Simulation summary

Calculations on RbNaPoCl6 in P312 with r2SCAN+rVV10 yield an electron DOS mass mde of 2.6 m_e, an effective density of states at the conduction band edge at room temperature of 1.1e+20 cm^-3, an energy of the next conduction band above the lowest one of 0.19 eV, a hole effective mass mh* of 25 m_e, a valence band DOS mass of 25 m_e and an effective DOS Nv (T = 300 K) of 3.1e+21 cm^-3.
Calculations on CaFeOSe in Cmc2_1, no. 36 with DFT (r2SCAN) yield an electron DOS mass mde of 4.9 m_e, an effective density of states at the conduction band edge at room temperature of 2.7e+20 cm^-3, a gap to the next-higher conduction band in the same spin channel of 0.19 eV, a hole effective mass mh* of 25 m_e, a valence band DOS mass of 26 m_e and an effective DOS Nv (T = 300 K) of 3.4e+21 cm^-3.
With r2SCAN+rVV10, we obtain for K5OI2Br in Immm, no. 71 an electron DOS mass mde of 0.39 m_e, an effective density of states at the conduction band edge at room temperature of 6.2e+18 cm^-3, an energy of the next conduction band above the lowest one of 1.52 eV, a hole effective mass mh* of 2.0 m_e, a valence band DOS mass of 6.7 m_e and an effective DOS Nv (T = 300 K) of 4.4e+20 cm^-3.
Calculations on Mg3BN3 in P6_3/m, no. 176 with DFT (r2SCAN) yield an electron DOS mass mde of 0.33 m_e, an effective density of states at the conduction band edge at room temperature of 4.8e+18 cm^-3, an energy of the next conduction band above the lowest one of 1.43 eV, a hole effective mass mh* of 2.2 m_e, a valence band DOS mass of 5.4 m_e and an effective DOS Nv (T = 300 K) of 3.1e+20 cm^-3.
Calculations on Sr3PbBr6Cl2 in C2/m, no. 12 with r2SCAN+rVV10 yield an electron DOS mass mde of 1.3 m_e, an effective density of states at the conduction band edge at room temperature of 3.6e+19 cm^-3, an energy of the next conduction band above the lowest one of 0.40 eV, a hole effective mass mh* of 2.2 m_e, a valence band DOS mass of 2.7 m_e and an effective DOS Nv (T = 300 K) of 1.1e+20 cm^-3.
Calculations on CsSmW2O8 in P-3m1, no. 164 with DFT (r2SCAN) yield an electron DOS mass mde of 2.4 m_e, an effective density of states at the conduction band edge at room temperature of 9.2e+19 cm^-3, an energy of the next conduction band above the lowest one of 0.00 eV, a hole effective mass mh* of 5.4 m_e, a valence band DOS mass of 12 m_e and an effective DOS Nv (T = 300 K) of 1.1e+21 cm^-3.
Calculations on Ba2ThPoO6 in R-3, no. 148 with DFT (r2SCAN) yield an electron DOS mass mde of 2.5 m_e, an effective density of states at the conduction band edge at room temperature of 9.8e+19 cm^-3, an energy of the next conduction band above the lowest one of 0.26 eV, a hole effective mass mh* of 0.65 m_e, a valence band DOS mass of 1.3 m_e and an effective DOS Nv (T = 300 K) of 3.7e+19 cm^-3.
Calculations on C7H11NO3S in Cc, no. 9 with r2SCAN+rVV10 yield an electron DOS mass mde of 1.7 m_e, an effective density of states at the conduction band edge at room temperature of 5.7e+19 cm^-3, an energy of the next conduction band above the lowest one of 0.17 eV, a hole effective mass mh* of 5.8 m_e, a valence band DOS mass of 9.1 m_e and an effective DOS Nv (T = 300 K) of 6.9e+20 cm^-3.
With r2SCAN+rVV10, we obtain for CsMg4P3 in P4/mmm, no. 123 an electron DOS mass mde of 0.39 m_e, an effective density of states at the conduction band edge at room temperature of 6.1e+18 cm^-3, an energy of the next conduction band above the lowest one of 0.66 eV, a hole effective mass mh* of 1.4 m_e, a valence band DOS mass of 3.4 m_e and an effective DOS Nv (T = 300 K) of 1.5e+20 cm^-3.
Calculations on KLiCa2Cl6 in R3, no. 146 with r2SCAN+rVV10 yield an electron DOS mass mde of 0.47 m_e, an effective density of states at the conduction band edge at room temperature of 8.1e+18 cm^-3, an energy of the next conduction band above the lowest one of 0.46 eV, a hole effective mass mh* of 7.3 m_e, a valence band DOS mass of 14 m_e and an effective DOS Nv (T = 300 K) of 1.3e+21 cm^-3.
Calculations on CsNaHfO3 in Cmcm, no. 63 with DFT (r2SCAN) yield an electron DOS mass mde of 0.48 m_e, an effective density of states at the conduction band edge at room temperature of 8.4e+18 cm^-3, an energy of the next conduction band above the lowest one of 0.68 eV, a hole effective mass mh* of 2.1 m_e, a valence band DOS mass of 3.7 m_e and an effective DOS Nv (T = 300 K) of 1.8e+20 cm^-3.
With DFT (r2SCAN), we obtain for BaRu2O6 in Pbam, no. 55 an electron DOS mass mde of 5.5 m_e, an effective density of states at the conduction band edge at room temperature of 3.2e+20 cm^-3, a gap to the next-higher conduction band in the same spin channel of 0.00 eV, a hole effective mass mh* of 2.1 m_e, a valence band DOS mass of 3.3 m_e and an effective DOS Nv (T = 300 K) of 1.5e+20 cm^-3.
Calculations on Am4OBr6 in P6_3mc, no. 186 with r2SCAN+rVV10 yield an electron DOS mass mde of 0.17 m_e, an effective density of states at the conduction band edge at room temperature of 1.8e+18 cm^-3, a gap to the next-higher conduction band in the same spin channel of 0.57 eV, an energy separation to the opposite-spin conduction band minimum of 0.62 eV, a hole effective mass mh* of 19 m_e and a valence band DOS mass of 6.6 m_e.
With r2SCAN+rVV10, we obtain for Tl(IO3)3 in R-3, no. 148 an electron DOS mass mde of 1.6 m_e, an effective density of states at the conduction band edge at room temperature of 4.9e+19 cm^-3, an energy of the next conduction band above the lowest one of 0.61 eV, a hole effective mass mh* of 5.2 m_e, a valence band DOS mass of 11 m_e and an effective DOS Nv (T = 300 K) of 8.9e+20 cm^-3.
With r2SCAN+rVV10, we obtain for Cu2MgBr4 in I-42m, no. 121 an electron DOS mass mde of 0.28 m_e, an effective density of states at the conduction band edge at room temperature of 3.7e+18 cm^-3, an energy of the next conduction band above the lowest one of 1.69 eV, a hole effective mass mh* of 2.8 m_e, a valence band DOS mass of 4.6 m_e and an effective DOS Nv (T = 300 K) of 2.5e+20 cm^-3.
With r2SCAN+rVV10, we obtain for Ba2SbO2SI in P2_1/m, no. 11 an electron DOS mass mde of 1.9 m_e, an effective density of states at the conduction band edge at room temperature of 6.7e+19 cm^-3, an energy of the next conduction band above the lowest one of 0.68 eV, a hole effective mass mh* of 2.1 m_e, a valence band DOS mass of 3.2 m_e and an effective DOS Nv (T = 300 K) of 1.4e+20 cm^-3.
Calculations on C25H32F6NO2PRu in P1, no. 1 with r2SCAN+rVV10 yield an electron DOS mass mde of 4.6 m_e, an effective density of states at the conduction band edge at room temperature of 2.5e+20 cm^-3, an energy of the next conduction band above the lowest one of 0.21 eV, a hole effective mass mh* of 32 m_e, a valence band DOS mass of 16 m_e and an effective DOS Nv (T = 300 K) of 1.7e+21 cm^-3.
Calculations on LiTlNpSe3 in Cmcm, no. 63 with r2SCAN+rVV10 yield an electron DOS mass mde of 3.9 m_e, an effective density of states at the conduction band edge at room temperature of 1.9e+20 cm^-3, a gap to the next-higher conduction band in the same spin channel of 0.05 eV, an energy separation to the opposite-spin conduction band minimum of 1.00 eV, a hole effective mass mh* of 2.3 m_e and a valence band DOS mass of 2.5 m_e.
With r2SCAN+rVV10, we obtain for UHBr6 in P-1, no. 2 an electron DOS mass mde of 16 m_e, an effective density of states at the conduction band edge at room temperature of 1.6e+21 cm^-3, a gap to the next-higher conduction band in the same spin channel of 0.07 eV, a valence band DOS mass of 27 m_e, an effective DOS Nv (T = 300 K) of 3.5e+21 cm^-3 and a separation of the two highest valence bands in the VBM spin channel of 0.29 eV.
Calculations on Li2TlInS4 in I-4, no. 82 with DFT (r2SCAN) yield an electron DOS mass mde of 0.36 m_e, an effective density of states at the conduction band edge at room temperature of 5.3e+18 cm^-3, an energy of the next conduction band above the lowest one of 1.85 eV, a hole effective mass mh* of 1.1 m_e, a valence band DOS mass of 2.1 m_e and an effective DOS Nv (T = 300 K) of 7.9e+19 cm^-3.
Calculations on CsBaZnBr5 in C2/c, no. 15 with r2SCAN+rVV10 yield an electron DOS mass mde of 0.43 m_e, an effective density of states at the conduction band edge at room temperature of 7.1e+18 cm^-3, an energy of the next conduction band above the lowest one of 0.80 eV, a hole effective mass mh* of 6.0 m_e, a valence band DOS mass of 7.3 m_e and an effective DOS Nv (T = 300 K) of 4.9e+20 cm^-3.
With r2SCAN+rVV10, we obtain for Rb2PaPu2Se6 in C2/m an electron DOS mass mde of 12 m_e, an effective density of states at the conduction band edge at room temperature of 1e+21 cm^-3, a gap to the next-higher conduction band in the same spin channel of 0.00 eV, a valence band DOS mass of 13 m_e, an effective DOS Nv (T = 300 K) of 1.1e+21 cm^-3 and a separation of the two highest valence bands in the VBM spin channel of 0.66 eV.
With DFT (r2SCAN), we obtain for Sr4O3F2 in C2/m, no. 12 an electron DOS mass mde of 0.53 m_e, an effective density of states at the conduction band edge at room temperature of 9.7e+18 cm^-3, an energy of the next conduction band above the lowest one of 1.48 eV, a hole effective mass mh* of 4.3 m_e, a valence band DOS mass of 8.2 m_e and an effective DOS Nv (T = 300 K) of 5.9e+20 cm^-3.
Calculations on RbCoMnCl6 in P1, no. 1 with r2SCAN+U+rVV10 yield an electron DOS mass mde of 8.2 m_e, an effective density of states at the conduction band edge at room temperature of 5.8e+20 cm^-3, a gap to the next-higher conduction band in the same spin channel of 2.25 eV, a hole effective mass mh* of 8.7 m_e, a valence band DOS mass of 8.2 m_e and an effective DOS Nv (T = 300 K) of 5.9e+20 cm^-3.
With r2SCAN+rVV10, we obtain for Pb4As2S6ICl in Pmn2_1, no. 31 an electron DOS mass mde of 1.4 m_e, an effective density of states at the conduction band edge at room temperature of 4e+19 cm^-3, an energy of the next conduction band above the lowest one of 0.00 eV, a hole effective mass mh* of 0.65 m_e, a valence band DOS mass of 1.5 m_e and an effective DOS Nv (T = 300 K) of 4.4e+19 cm^-3.
With r2SCAN+rVV10, we obtain for C3H4N4 in P2_1/c, no. 14 an electron DOS mass mde of 4.8 m_e, an effective density of states at the conduction band edge at room temperature of 2.7e+20 cm^-3, an energy of the next conduction band above the lowest one of 0.00 eV, a hole effective mass mh* of 2.5 m_e, a valence band DOS mass of 2.6 m_e and an effective DOS Nv (T = 300 K) of 1.1e+20 cm^-3.
With r2SCAN+rVV10, we obtain for K2BiNpS4 in P2/m, no. 10 an electron DOS mass mde of 0.85 m_e, an effective density of states at the conduction band edge at room temperature of 2e+19 cm^-3, a gap to the next-higher conduction band in the same spin channel of 0.02 eV, a hole effective mass mh* of 12 m_e, a valence band DOS mass of 9.6 m_e and an effective DOS Nv (T = 300 K) of 7.5e+20 cm^-3.
Calculations on CsBaVF6 in Imma, no. 74 with r2SCAN+U yield an electron DOS mass mde of 28 m_e, an effective density of states at the conduction band edge at room temperature of 3.7e+21 cm^-3, a gap to the next-higher conduction band in the same spin channel of 1.21 eV, a hole effective mass mh* of 39 m_e, a valence band DOS mass of 26 m_e and an effective DOS Nv (T = 300 K) of 3.2e+21 cm^-3.
Calculations on C7H10ClN in Pca2_1, no. 29 with r2SCAN+rVV10 yield an electron DOS mass mde of 4.1 m_e, an effective density of states at the conduction band edge at room temperature of 2.1e+20 cm^-3, an energy of the next conduction band above the lowest one of 0.00 eV, a hole effective mass mh* of 4.3 m_e, a valence band DOS mass of 5.0 m_e and an effective DOS Nv (T = 300 K) of 2.8e+20 cm^-3.
With r2SCAN+rVV10, we obtain for K2CeCu2Se4 in C2/m, no. 12 an electron DOS mass mde of 25 m_e, an effective density of states at the conduction band edge at room temperature of 3.1e+21 cm^-3, an energy of the next conduction band above the lowest one of 0.01 eV, a hole effective mass mh* of 1.3 m_e, a valence band DOS mass of 4.1 m_e and an effective DOS Nv (T = 300 K) of 2.1e+20 cm^-3.
Calculations on CaYInBr6 in P-31c, no. 163 with r2SCAN+rVV10 yield an electron DOS mass mde of 2.7 m_e, an effective density of states at the conduction band edge at room temperature of 1.1e+20 cm^-3, an energy of the next conduction band above the lowest one of 0.00 eV, a hole effective mass mh* of 0.80 m_e, a valence band DOS mass of 0.76 m_e and an effective DOS Nv (T = 300 K) of 1.7e+19 cm^-3.
Calculations on Cs2RbCdF5 in Immm, no. 71 with DFT (r2SCAN) yield an electron DOS mass mde of 0.48 m_e, an effective density of states at the conduction band edge at room temperature of 8.4e+18 cm^-3, an energy of the next conduction band above the lowest one of 1.26 eV, a hole effective mass mh* of 2.0 m_e, a valence band DOS mass of 9.3 m_e and an effective DOS Nv (T = 300 K) of 7.1e+20 cm^-3.